Task: estimate the DFT-LDA result for KNaTl2I4 (P2/m) (-1.5% uniaxial strain along [100]).
Answer: energy difference ΔE with respect to the unstrained lattice 0.338 meV/atom and axial stress under uniaxial loading (tensile positive) -0.188 GPa

Task: estimate the PET-OMAD-S (machine-learned potential) result for In3Al4P7 (R3m) (+1.2% uniaxial strain along [1-100]).
Answer: energy difference ΔE with respect to the unstrained lattice 1.016 meV/atom and axial stress under uniaxial loading (tensile positive) 1.189 GPa

Q: What does DFT (PBEsol) give for B2NP (I-42d) (-1.2% biaxial strain in the (001) plane)?
A: The energy difference ΔE with respect to the unstrained lattice is 4.316 meV/atom and the average of the two in-plane principal stresses (tension taken as positive) is -6.793 GPa.

Task: estimate the PET-OMAD-S (machine-learned potential) result for In2Te5 (I4/m) (-3% biaxial strain in the (001) plane).
Answer: energy difference ΔE with respect to the unstrained lattice 10.83 meV/atom and average of the two in-plane principal stresses (tension taken as positive) -1.960 GPa

Task: estimate the PET-OMAD-S (machine-learned potential) result for Mg2GeO4 (Fd-3m) (+3.6% uniaxial strain along [001], other dimensions held).
Answer: energy difference ΔE with respect to the unstrained lattice 10.55 meV/atom and axial stress under uniaxial loading (tensile positive) 8.785 GPa

Task: estimate the SevenNet-l3i5 (machine-learned potential) result for ScPdCuGe2 (I-4m2) (-2.4% biaxial strain in the (001) plane).
Answer: energy difference ΔE with respect to the unstrained lattice 7.423 meV/atom and average of the two in-plane principal stresses (tension taken as positive) -3.105 GPa

Task: estimate the DFT (PBEsol) result for La2O2Te (I4/mmm) (+0.75% uniaxial strain along [110]).
Answer: energy difference ΔE with respect to the unstrained lattice 0.448 meV/atom and axial stress under uniaxial loading (tensile positive) 0.963 GPa

Q: What does DFT-LDA give for HgO (P3221) (+2.4% uniaxial strain along [0001])?
A: The energy difference ΔE with respect to the unstrained lattice is 1.256 meV/atom and the axial stress under uniaxial loading (tensile positive) is 1.207 GPa.